First-principles data

According to transition-state theory on rev-vdW-DF2//r2SCAN+rVV10, the reaction HfCp(NMe2)3 → C11H22HfN3* + H* (by C-H scission; HfCp(NMe2)3 = (cyclopentadienyl)tris(dimethylamido)hafnium) at a full inhibitor layer of isopropanol (bound by iPrOH → C3H7O* + ½ H2; 4.0 per nm²), less one molecule per cell, on clean W(110) surface (1.48 nm² supercell, gas pressure 10 Pa) (remark: not checked against measurements; a structure isn't fully relaxed; an unconfirmed saddle; with estimated vibrations) has a log10 of the backward rate constant (s⁻¹) at 250 °C of 7.7.
According to transition-state theory on optB88-vdW//r2SCAN+rVV10, the reaction WF6 → WF5* + F* at a full inhibitor layer of aniline (bound by aniline → C6H6N* + ½ H2; 4.5 per nm²), less one molecule per cell, on bare TiN(100) (1.78 nm² cell, gas at 10 Pa) (remark: not checked against measurements; from a constrained structure, not a true saddle; the rate leaves out the wait in a deeper state, so may be far too fast; the top may be a constrained point on the way into the layer; with estimated vibrations) has a log10 of the backward rate constant (s⁻¹) at 400 °C of -7.5 and a log10 of the reactive sticking coefficient at 400 °C of -0.5.